Computed values

| formula | symmetry | theory | saturation magnetization [T] | P(EF) [%] | lab value |
|---|---|---|---|---|---|
| Ni5Si | Cm, no. 8 | r2SCAN | 0.29 | -54 | - |
| FeNi3 | I4/mmm, no. 139 | r2SCAN | 1.37 | -72 | FeNi3 (phase not stated): saturation magnetisation 1.22 T |
| PScZr | Pnma, no. 62 | r2SCAN | 0.029 | 30 | - |
| InLa5Si2 | I4/mcm, no. 140 | r2SCAN | 0.008 | 45 | - |